Calculated properties

## pristine Ir(111), C atom (in C5H4; bonded to H and 2 C, and to Ir of the surface; C-C 1.48 to 1.49 Å, C-surface Ir 2.08 Å; one of 2 alike) of the adsorbed product of the step C5H5* → C5H4* + H* (earlier: Cp is adsorbed alone), adsorption density 0.98 nm⁻²
r²SCAN ΔSCF on r²SCAN+rVV10 geometries results
remark: not checked against measurements; the product may have lower forms
core-level C 1s binding-energy shift (relative to C bonded to H and 2 C in gaseous CpH, C-C 1.35 to 1.46 Å, after adding the adsorbate-free surface's work function): -0.93 eV
initial-state part of the C 1s shift (relative to C bonded to H and 2 C in gaseous CpH, C-C 1.35 to 1.46 Å, after adding the adsorbate-free surface's work function): 2.18 eV
final-state (screening) part of the C 1s shift (relative to C bonded to H and 2 C in gaseous CpH, C-C 1.35 to 1.46 Å, after adding the adsorbate-free surface's work function): -3.11 eV

## BaF2(111) surface, ligand transfer F* + BCl3 → Cl* + BFCl2, which hands Cl to a top Ba atom (originally bonded to 7 F), surface area of 1.48 nm² per cell
r²SCAN+rVV10 results
remark: the saddle may be that of another motion
Bader charge on the reacting F atom in the transition state: -0.87 e
Bader charge on the reacting B atom in the transition state: 2.25 e
Bader charge on the reacting Cl atom in the transition state: -0.78 e